Crystal & Symmetry & Case & Functional & Mean outward relaxation of the nearest neighbours around the defect [angstrom] & Maximum change in position of a host atom [angstrom] \\
\hline
spinel CdIn2O4 & Fd-3m & neutral O vacancy, 28-atom cell & PBE & -0.068 & 0.315 \\